First-principles data

Compound	Symmetry	Case	Functional	Remark	Result
an extra Ag atom in organosilicate glass (SiCOH) with CH2 as a quarter of its bridges	-	charge 0, mean over cells' lowest sites	r2SCAN	the glass is a bond-switching model	Ag Bader charge 0.07 e; spin moment of the whole cell (N↑ − N↓) 1 μ_B
interface model of orthorhombic Hf0.5Zr0.5O2(100) on a-SiO2	-	Hf atom (bonded to 5 O at 1.99 to 2.46 Å and 2 F at 2.16 to 2.26 Å; bonded to the added F; 0.7 Å into the orthorhombic Hf0.5Zr0.5O2 from the interface) at an O vacancy with added 2 F (charge 0; 0.7 Å into the orthorhombic Hf0.5Zr0.5O2 from the interface) in a stack	HSE06 ΔSCF	atoms' shifts narrowly missed their lab check; one small model of the interface; the alloy is an ordered stand-in; the frozen core made Hf's shifts 21% too large in test molecules	chemical shift of the Hf 4f line relative to its mean in defect-free orthorhombic Hf0.5Zr0.5O2 1.00 eV
hydroxylated (0001) surface of wurtzite ZnO with 5.6 bridging OH groups per nm²	-	C atom (in CH3Ga; bonded to 3 H and Ga) of the adsorbed product of the step O-H* + O-GaMe2* → (O)2GaMe* + CH4 (earlier: GaMe3 binds at O-H and loses Me as CH4), adsorption density 0.92 nm⁻²	r2SCAN ΔSCF on r2SCAN+rVV10 geometries	its lab check passed, but had no case like this; the slab has an unscreened polarization field; the slab's own field lowers the top's lines by roughly 0.2 eV against the substrate's; the product may have lower forms	C 1s BE (vs. E_vac of the adsorbate-free surface, one-point calibration to experiment) 287.32 eV
4H-silicon carbide	P63mc, #186	Al–Al defect pair (Al_Si–Al_Si), 4H polytype, charge -1, spin 1/2, on the hexagonal site of Si and the hexagonal site of Si, about Cs symmetry, nucleus: Si with 4 C at 1.85 to 1.90 Å, 3.57 Å from the atom with the most spin, mean of 4 alike	HSE06	-	spin-up minus spin-down electron count in the atom's Voronoi cell -0.002 electrons; l = 0 projected spin population in the atom's PAW sphere -0.001 electrons; net p-electron spin within the atom's projector augmented-wave sphere -0.003 electrons; d-orbital spin population in the atom's PAW sphere 0.002 electrons